Simulation summary

hydroxylated monoclinic HfO2(-111), with 2.3 terminal OH and 2.3 bridging OH per nm², C atom (in C10H14IrO4; bonded to O and 2 C; one of 4 alike) of the adsorbed product of the step O-H* + Ir(acac)3 → O-Ir(acac)2* + Hacac, coverage 0.76 per nm² by r2SCAN on r2SCAN+rVV10 geometries (remark: the product may have lower forms; less sure, as electrons probably drifted into a level that the hole pulls down) → QTAIM charge of C in the presence of the core hole, including the hole's charge -0.39 e, screening electrons gained by the adsorbate with the core hole (Bader count, which overstates charge transfer) 0.21
polar orthorhombic (Pca21) HfO2 with Sc on 6.25% of the cation sites and V on 6.25% of the cation sites, stress-free, one quasi-random Hf28Sc2V2O64 cell, uniform polarization reversal with the polar and spacer layers swapping roles by DFT-LDA (remark: not checked against measurements) → energy of the switched state referenced to the as-built state, dopants staying on the same sites 0.4 meV per formula unit, spontaneous polarization Ps (half the switched charge along c) 54.9 μC/cm²
Re_6 cluster adsorbed on Mo(110), adsorbed without reacting with the surface by DFT (PBEsol) (remark: the same calculation in r2SCAN+rVV10 missed its lab check) → energy of the non-flat (heaped or upright) geometry referenced to the flat-lying geometry 0.96 eV
thermal NiCl₂–SiH₂Cl₂ ALD of NiSi onto a NiSi(010) slab terminated by both Ni and Si (axes b < a < c), doses: 10 Pa for 2 s then 100 Pa for 10 s, with 5 s purges by a mean-field microkinetic model on RPBE//rev-vdW-DF2 (worse than guessing on published processes) (remark: this model missed its lab check; growth may be false or begin too cold, as the functionals may put it too far downhill; growth from the precursor alone may be false; some by-products' volatility is assumed; saturation is unsure, as dense layers rebuild the surface; self-limited growth, off the film's composition; the amount may depend on the film's assumed reach) → net areal density of Ni atoms added per cycle at 100 °C 7.7 atoms/nm², net areal density of Si atoms added per cycle at 100 °C 3.8 atoms/nm², net areal density of Ni atoms added per cycle at 200 °C 6.6 atoms/nm², net areal density of Si atoms added per cycle at 200 °C 3.3 atoms/nm², net areal density of Ni atoms added per cycle at 300 °C 7.2 atoms/nm², net areal density of Si atoms added per cycle at 300 °C 3.6 atoms/nm²